a 3-atom Rh cluster on Si(100)-(2×1), with one OH and one H on each dimer, and every OH on the same side of the row, lowest form found, including any reaction with the surface by PBEsol (remark: the same calculation in r2SCAN+rVV10 missed its lab check; may include a change of the surface itself; an atom lies within the surface; it reacts with the surface, and a lower structure may well be missing) -> energy per atom to break the cluster up completely into isolated adatoms on the surface 0.62 eV, energy per atom relative to the bulk metal -0.07 eV, E_b = (E_slab + n E_atom − E_cluster/slab)/n 6.75 eV
cubic boron nitride, hydrogen in an interstitial position (H_i), charge state q = 0, spin S = 1/2, defect density 1×10²⁰ cm⁻³ by PBEsol (partly with r²SCAN force constants) + T-matrix and Boltzmann transport (remark: the same calculation in r2SCAN missed its lab check; leaves out scattering by the defect's spin or reorientation; from a small supercell, whose images affect the defect strongly) -> lattice thermal conductivity (T = 300 K, boundary mean free path Λ_b = 20 nm) 60.7 W/(m K), lattice thermal conductivity (T = 300 K, boundary mean free path Λ_b = 100 nm) 162 W/(m K), lattice thermal conductivity (T = 300 K, boundary mean free path Λ_b = 1000 nm) 348 W/(m K)
gas-phase dissociation MgH(iPr)⁻ → Mg(iPr)⁻ + H by ωB97M-V//ωB97X-D3(BJ) (remark: not checked against measurements) -> dissociation energy at 0 K 2.12 eV
gas-phase dissociative electron attachment e⁻ + allyl → C2H3 + CH2⁻, parent molecule: allyl radical by B2GP-PLYP-D3(BJ)//ωB97X-D3(BJ) (remark: not checked against measurements) -> thermodynamic threshold energy at 0 K 4.71 eV
wurtzite CdSe (P63mc), La on Cd's site by HSE06 + a hydrogenic model with r²SCAN's band mass (remark: spin-orbit coupling matters here, and is left out; less sure for a partly filled d or f shell; this method missed its lab check) -> (1+/0) thermodynamic transition level above the valence band edge 1.57 eV, (1+/0) thermodynamic transition level below the conduction band edge 0.02 eV
clean MgO(100), Cl atom (bonded to Al) of intact adsorbed AlCl3, adsorption density 0.71 nm⁻² by HSE06 ΔSCF on r²SCAN+rVV10 geometries (remark: its lab check passed, but had no case like this) -> Cl 2p3/2 core-electron binding energy (CEBE) from the adsorbate-free substrate's vacuum level on a scale anchored to one measured line 203.72 eV
cubic germanium (Fd-3m), tensile loading in the [211] direction, uniaxial stress state by r2SCAN (remark: this method missed its lab check) -> ideal tensile strength (first maximum of the true stress) 14.5 GPa, σ_ideal/E 0.107
MoO(C6H6) on O-precovered Mo(110) (10.7 O/nm²), 1.12 nm² surface supercell by optB88-vdW//rev-vdW-DF2 (remark: the same calculation in rev-vdW-DF2 missed its lab check on clean surfaces; the layer rearranges into a higher form than its reference, and a lower one may exist; the layer has a lower arrangement that the search missed) -> formation energy relative to Mo(s), CH4(g), H2O(g) and H2(g) 4.28 eV
nonpolar o-phase (Pbcn) Hf0.5Zr0.5O2 (100) film with 6 layers of metal ions and vacuum on both sides, indices based on a 4.9 × 5.7 × 5.2 Å unit cell, layered Hf/Zr ordering, bare surfaces by r²SCAN+rVV10 (remark: not checked against measurements) -> surface excess stress parallel to the cell edge of length 5.21 Å (positive values indicate tension) -3.61 N/m, in-plane surface stress normal to the 5.21 Å lattice vector (positive = tensile) -0.55 N/m, magnitude of the surface shear stress along the 5.21 Å cell edge 0.21 N/m
the reaction AlHCl2* → AlCl2* + H* on Ir(111) by harmonic transition-state theory on r²SCAN+rVV10//rev-vdW-DF2 (remark: the same calculation in rev-vdW-DF2 missed its lab check on barriers; a bond is so stretched that an adsorbate may be little more than its pieces) -> log10 of the rate constant of the forward reaction in s⁻¹ at 200 °C 11.6, log10 of the rate constant of the forward reaction in s⁻¹ at 300 °C 11.9, log10 of the rate constant of the forward reaction in s⁻¹ at 400 °C 12.1
gas-phase reaction SiF3(dmp) → SiF3 + dmp, dmp: 3-dimethylaminopropyl by r²SCAN-D4//PBE0-D3(BJ) (remark: not checked against measurements) -> bond dissociation enthalpy (BDE) at 298 K 399.4 kJ/mol
removal of one neutral hydrogen atom from gaseous SiH2(NCO)⁻ to leave SiH(NCO)⁻ by ωB97M-V//ωB97X-D3(BJ) (remark: not checked against measurements) -> dissociation energy at 0 K 3.25 eV
the gas-phase dissociation TiMeF3⁺ → TiMeF2⁺ + F by ωB97M-V//ωB97X-D3(BJ) (remark: not checked against measurements) -> dissociation energy at 0 K 4.02 eV
the gas-phase dissociative electron attachment e⁻ + SbOF → SbO⁻ + F by B2GP-PLYP-D3(BJ)//ωB97X-D3(BJ) (remark: not checked against measurements) -> thermodynamic threshold energy at 0 K 3.20 eV
Zr2Al2O7 with an amorphous structure, reaction Zr-O + H2O → Zr-OH + H-O of one molecule with one Zr-O bond, for one representative 2.06 Å Zr–O bond, attacked Zr coordinated by 8 O, leaving O by 3 Zr, at 111° and 121° to the breaking bond by PBE0-D3(BJ) on r²SCAN+rVV10 geometries (remark: barely checked against measurements; a learned potential made the glass; other bonds change too; probably about 0.2 eV too low, to judge by coupled cluster on molecules; the search is unsure in glasses with a metal; the highest of 2 saddles; includes the molecule's move from another atom, where it may react more easily; the attacked bond doesn't fully break; a higher saddle may lie on the way) -> activation energy E_a from the lowest-energy pre-reaction state at the bond 1.31 eV
sphalerite-type ZnO with Li and Sc occupying 25% and 25% of the cation sublattice, respectively, cell and ions relaxed to zero stress, single Zn24Li12Sc12O48 SQS cell by r²SCAN+rVV10 -> effective coordination number (ECN) of Zn 3.8, mean bond length of zinc atoms 1.962 Å, effective coordination number (ECN) of Sc 3.9, mean bond length of scandium atoms 1.981 Å, effective coordination number (ECN) of Li 3.7, mean bond length of lithium atoms 1.961 Å